Simulation summary

[DFT (r2SCAN)] Al₂In₂AsSb₃(11-20) surface (P3m1, #156), 6.6 Å film: calculated energy band gap = 0.89 eV